Calculated properties

| formula | symmetry | system | method | remark | E − E(P4/nmm) [meV per atom] |
|---|---|---|---|---|---|
| HfZrAg | No. 107 | - | WC | doubtful: it includes the strain energy of another functional's geometry | -2.36 |
| ZrS | P63mc | - | LDA | - | 451.7 |
| ruthenium monosilicide | No. 194 | - | PET-OMat-S (machine-learned potential) | - | 93.81 |
| CoNiCu | I4mm | - | PBEsol+SOC | doubtful: it includes the strain energy of another functional's geometry | 54.51 |
| SnTe3 | No. 129 | initial space group P21/m | LDA (VWN) | doubtful: it includes the strain energy of another functional's geometry | 0.14 |
| vanadyl phosphate | No. 129 | initial space group P4/n | RPA@r2SCAN | - | -0.35 |
| HfMoNb | No. 107 | - | RPA@r2SCAN | - | -3.14 |
| TiNiCu2 | No. 216 | - | SCAN | doubtful: it includes the strain energy of another functional's geometry | 34.90 |
| B2 TiNi | Pm-3m | - | PET-OMat-S (machine-learned potential) | - | -29.89 |